Ba7TiSn6O21 (R-3) | a calculation of effective masses (r²SCAN on HSE06's structure, without spin-orbit coupling) | direction-averaged hole mass 2.09 m_e | electron density-of-states effective mass 0.28 m_e | lightest principal electron mass 0.28 m_e | maximum directional electron effective mass 0.29 m_e | CB to CB+1 separation ΔE at the CBM k-point 1.27 eV | m*_DOS,h 6.42 m_e
BiBr₃ (C2/m, No. 12) | r²SCAN+D4, averaged at 300 K | direction-averaged hole mass 2.35 m_e
NbSe₂Br₂ (C2/m, No. 12) | r²SCAN, averaged at 300 K | direction-averaged hole mass 2.04 m_e
PbO (I4/mmm, No. 139) | r²SCAN, averaged at 300 K | direction-averaged hole mass 1.795 m_e
wurtz-stannite Li₂CdGeO₄ | r²SCAN, averaged at 300 K | direction-averaged hole mass 2.64 m_e
HfSb₂Se₅ (P-3m1, No. 164) | r²SCAN+D4, averaged at 300 K | direction-averaged hole mass 0.54 m_e
ordered Mg₀.₅Cd₀.₅Cl₂ (R-3m, No. 166) | r²SCAN, averaged at 300 K | direction-averaged hole mass 5.14 m_e
LiIBr2 (P42/m) | r²SCAN+D4, averaged at 300 K | direction-averaged hole mass 1.49 m_e